Computed values

At the r2SCAN level, MnTaGe [Pnma] shows a magnetocrystalline anisotropy field from self-consistent r2SCAN calculations of 6.5 T, a κ (magnetic hardness, r2SCAN, self-consistent) of 2.38, an upper bound on (BH)_max from self-consistent r2SCAN of 64 kJ/m³ and a r2SCAN saturation magnetization μ_0M_s of 0.57 T. At the r2SCAN level, Ni2Fe2N [P4/mmm] shows a magnetocrystalline anisotropy field from self-consistent r2SCAN calculations of 2.4 T, a κ (magnetic hardness, r2SCAN, self-consistent) of 0.90, an upper bound on (BH)_max from self-consistent r2SCAN of 445 kJ/m³ and a r2SCAN saturation magnetization μ_0M_s of 1.50 T. At the r2SCAN level, CoVAsTe [P3m1] shows a magnetocrystalline anisotropy field from self-consistent r2SCAN calculations of 8.6 T, a κ (magnetic hardness, r2SCAN, self-consistent) of 2.93, an upper bound on (BH)_max from self-consistent r2SCAN of 50 kJ/m³ and a r2SCAN saturation magnetization μ_0M_s of 0.50 T. At the r2SCAN level, ScMnBi2 [P-3m1] shows a magnetocrystalline anisotropy field from self-consistent r2SCAN calculations of 8.6 T, a κ (magnetic hardness, r2SCAN, self-consistent) of 3.05 and an upper bound on (BH)_max from self-consistent r2SCAN of 42 kJ/m³. According to r2SCAN, IrCo2Ta [P4/mmm] has a magnetocrystalline anisotropy field from self-consistent r2SCAN calculations of 41.8 T, a κ (magnetic hardness, r2SCAN, self-consistent) of 7.68, an upper bound on (BH)_max from self-consistent r2SCAN of 25 kJ/m³ and a r2SCAN saturation magnetization μ_0M_s of 0.35 T.